First-principles data

HSEsol predicts that SrCa5Pb2Br16 in Cm has a ΔHf of -1.93 eV/atom.
r2SCAN meta-GGA gives alpha-titanium a weighted surface energy γ̄ (Wulff shape) of 2.132 J/m^2, a percentage area of the main crystallographic form in the equilibrium habit of 28 %, a flatness of the equilibrium crystal shape of 1, an elongation of the equilibrium crystal habit of 1.06, a Wadell sphericity of the Wulff polyhedron of 0.97 and an energy of formation of a 5 nm nanocrystal of 0.301 eV/atom. Experiment gives it a mean surface energy of 1.7 J/m².
r2SCAN meta-GGA gives ZrCoGa in P6̄2m (remark: the magnetic order is undecided) a maximum magnetic moment on an individual atom of 0.98 Bohr magnetons, a magnetisation μ0M of 0.07 T, an absolute DOS spin polarization at EF of 6 % and an energy gain of the FM state over the most stable alternative spin configuration of -27 meV per magnetic atom.
r2SCAN meta-GGA predicts that body-centered cubic niobium has a volumetric mass density of 8.57 g/cm³, a crystal binding energy relative to isolated atoms of 6.43 eV/atom and a density of states at the Fermi energy of 1.418 per eV per atom. In the lab, it shows a density of 8.5 g/cm³ (298 K, rounded value) and a cohesive energy of 721.3 kJ/mol (bcc, heat of sublimation).
r2SCAN meta-GGA gives BaSrGaTaO₆ in F4̄3m a net spin moment of 0.00 μB per atom.
r2SCAN+rVV10 predicts that Ba₄In₂O in I4₁/amd has an atomic volume of 32.7 Å3/atom.
r2SCAN meta-GGA gives the Zr₄IrCu (211) surface in I422 a r²SCAN ΔE_ads(H) of -1.162 eV.
RPBE predicts that Ru₁₅InB₂₄ in P3m1 (compare: mixture) has a V_RPBE of 9.79 Å3/atom and a ΔEf (RPBE) of -0.202 eV/atom.
the study of a defect (r2SCAN, against HSE06's band edges, with one trapped carrier's self-interaction removed) predicts that Sn substituting for Ga (SnGa) in Sr₅Ga₆O₁₄ in P2₁/c has a defect formation energy at mid-gap under the most favorable growth conditions of 0.22 eV.
r2SCAN+D4 predicts that the Li₂HfI₆ (202̄5) surface in R3̄ has a surface energy σ of 0.15 J/m^2.
the study of doping limits (r2SCAN, against HSE06's band edges) predicts that La3Ga5SnO14 in P321 has a depth of the n-type pinning level below the bottom of the conduction band of 1.31 eV and an EF − EV at the p-type doping limit of 1.79 eV.
RPBE gives the BaGaGe (101̄4) surface in P6₃/mmc a N adsorption energy (RPBE) of 0.24 eV.
r2SCAN meta-GGA predicts that a neutral Ta vacancy in ScTaO4 in C2/m has a M_tot(with vacancy) − M_tot(pristine) of 1 Bohr magnetons.
r2SCAN meta-GGA predicts that the (11-2) surface of Ni2Rh3 in C2/m has a surface energy σ of 2.07 J/m^2.
r2SCAN meta-GGA predicts that Y₁₆FeW₇O₄₈ in P1 has an atomic volume of 12.9 Å3/atom.
a search for surface states (r2SCAN+rVV10) gives BiInSe in Pnma (remark: may differ on a face or cut of like energy) a calculated extension of empty surface states into the gap from the conduction band edge of 0.00 eV, a calculated in-gap extent of occupied surface states above the bulk VBM of 0.04 eV and a calculated total in-gap energy width of surface states of 0.04 eV.
r2SCAN meta-GGA predicts that the Mn₂Co₃Si (010) surface in Cmmm has a r²SCAN ΔE_ads(O) of -0.874 eV.
r2SCAN+rVV10 predicts that the Cu₂InAlSeS₃ (011̄) surface in P1 has a surface energy σ of 0.67 J/m^2.
r2SCAN+rVV10 gives MgSnBi₂ in I4̄2d a volumetric mass density of 6.27 g/cm³, an E_hull (compound itself excluded from the hull) of 97 meV atom⁻¹, a crystal binding energy relative to isolated atoms of 2.60 eV/atom and a density of states at the Fermi energy of 0.00 per eV per atom.
r2SCAN meta-GGA predicts that the NaLi₆Au₅ (010) surface in Immm has a surface energy σ of 0.55 J/m^2.
r2SCAN+rVV10 gives the Sc₄N (001) surface in C2/c a work function φ of 3.31 eV.
r2SCAN meta-GGA predicts that TiTa₃Nb₆ in P2₁/m (remark: the magnetic order is undecided) has a maximum magnetic moment on an individual atom of 0.42 Bohr magnetons, a magnetisation μ0M of 0.00 T, an absolute DOS spin polarization at EF of 0.00 % and an energy gain of the FM state over the most stable alternative spin configuration of -3 meV per magnetic atom.
r2SCAN meta-GGA gives Rb₂O₂ (rubidium peroxide) in Immm a shear modulus μ of 11 GPa and an elastic modulus of 29 GPa.
HSE06 hybrid DFT predicts that Hg₃In₂Se₆ in R3 has a calculated minimum direct energy gap of 0.95 eV.
r2SCAN+rVV10 gives the TiAuAl₂ (111) surface in P4/mmm a surface energy σ of 1.86 J/m^2.
r2SCAN+U predicts that NaGdCu₆O₈ in Pm3̄ has a ΔHf of -1.35 eV/atom.
r2SCAN meta-GGA predicts that the (110) surface of tetragonal YC2 in I4/mmm has a surface energy σ of 0.77 J/m^2.
a fit to the RPA's screening (on r2SCAN's bands) gives Mg2CdZnS4 in Pmn21 an inverse screening length of 1.22 Å⁻¹.
r2SCAN+rVV10 predicts that YMg₃Ni in Cmcm has a ΔHf of -0.17 eV/atom.
r2SCAN meta-GGA predicts that Sc3Rh2Hg3 in P-62m has a net spin moment of 0.00 μB per atom.
r2SCAN meta-GGA predicts that zinc-blende chromium arsenide has a ΔHf of -0.01 eV/atom.
r2SCAN meta-GGA gives Rb₂Ga₂Sb₂O₇ in P3̄m1 a ΔHf of -1.85 eV/atom.